Simulation summary

With r2SCAN+rVV10, we obtain for rhombohedral RuCsCl6 (R-3m, rhombohedral) a formation enthalpy of -1.18 eV per atom.
Calculations on tetragonal Pt2SrS3 (P41212, tetragonal) with r²SCAN yield an E above hull of 86 meV/atom, an E_coh per atom of 4.77 eV per atom, a calculated density of 6.87 g/cc and a formation energy per atom including spin-orbit coupling of -1.081 eV per atom.